Calculated properties

a free-standing (001) film of 2 cation layers cut from polar orthorhombic (Pca21) HfO2, polar axis c, with 2 × (O replaced by 2 F) on each face per 26 Å² cell, faces named by its polarization as cut by one-shot HSE06 on r2SCAN+rVV10 orbitals and geometries (remark: not checked against measurements; the film left that phase as it relaxed, and what it became depends on the search; the k-mesh can miss a band edge) => ionisation energy (polarization's positive face) 8.61 eV, ionisation energy (polarization's negative face) 8.60 eV, electron affinity (polarization's positive face) 2.00 eV, electron affinity (polarization's negative face) 2.00 eV, calculated band gap (counting any surface states) 6.60 eV
free-standing wurtzite (P6_3mc) AlN(11-20) slab with 10 cation layers, with 1 NH3 taken up on each face per 27 Å² cell by one-shot HSE06 on r2SCAN+rVV10 orbitals and geometries (remark: not checked against measurements; sensitive to the arrangement of H; the k-mesh can miss a band edge) => ionisation energy (mean of both faces) 6.09 eV, electron affinity (mean of both faces) 1.84 eV, calculated band gap (counting any surface states) 4.25 eV
a free-standing (201) film of 3 cation layers cut from antipolar orthorhombic (Pbca) Hf0.5Zr0.5O2, indexed on a 10.0 × 5.2 × 5.1 Å cell, Hf and Zr in alternate planes, bare by one-shot HSE06 on r2SCAN+rVV10 orbitals and geometries (remark: not checked against measurements; the film left that phase as it relaxed, and what it became depends on the search; the k-mesh can miss a band edge) => ionisation energy (face with the higher vacuum level) 7.63 eV, ionisation energy (face with the lower vacuum level) 7.59 eV, electron affinity (face with the higher vacuum level) 2.17 eV, electron affinity (face with the lower vacuum level) 2.13 eV, calculated band gap (counting any surface states) 5.46 eV
free-standing (-111) slab of monoclinic (P21/c) ZrO<sub>2</sub> with 6 cation layers, bare, doped with 2 Al for Zr and 1 O vacancy per 44 Å² cell, dopants in the second cation layer by one-shot HSE06 on r2SCAN+rVV10 orbitals and geometries (remark: not checked against measurements; the k-mesh can miss a band edge) => ionisation energy (face near the dopants) 7.39 eV, ionisation energy (far face) 7.60 eV, electron affinity (face near the dopants) 2.15 eV, electron affinity (far face) 2.35 eV, calculated band gap (counting any surface states) 5.24 eV
a free-standing (111) film of 5 cation layers cut from cubic P-43m ZrO2, at +3% biaxial strain, bare, held to its symmetry by one-shot HSE06 on r2SCAN+rVV10 orbitals and geometries (remark: not checked against measurements; keeps its phase only while its symmetry is held; the k-mesh can miss a band edge) => ionisation energy (polarization's positive face) 7.41 eV, ionisation energy (polarization's negative face) 7.32 eV, electron affinity (polarization's positive face) 2.27 eV, electron affinity (polarization's negative face) 2.18 eV, calculated band gap (counting any surface states) 5.14 eV
unsupported 3-cation-layer slab model of the (01-12) surface of α-Ga<sub>2</sub>O<sub>3</sub> (corundum, R-3c), indexed on a 5.0 × 5.0 × 13.4 Å cell, bare by one-shot HSE06 on r2SCAN+rVV10 orbitals and geometries (remark: not checked against measurements; the k-mesh can miss a band edge) => ionisation energy (face with the higher vacuum level) 8.52 eV, ionisation energy (face with the lower vacuum level) 7.13 eV, electron affinity (face with the higher vacuum level) 4.93 eV, electron affinity (face with the lower vacuum level) 3.54 eV, calculated band gap (counting any surface states) 3.59 eV
a free-standing (101) film of 6 cation layers cut from rutile (P42/mnm) TiO2, 2×1 cell, with 2 × (O added as a peroxide) on each face per 50 Å² cell by one-shot HSE06 on r2SCAN+rVV10 orbitals and geometries (remark: this method missed its lab check; the k-mesh can miss a band edge) => ionisation energy (from the bulk band edge, mean of both faces) 8.06 eV